Calculated properties

compound & symmetry & system & method & calculated minimum direct band gap [eV] \\
\hline
(100) tetragonal Na2ZnSiSe4 surface & #82 & 16.6 Å thick film & HSE06 & 3.263 \\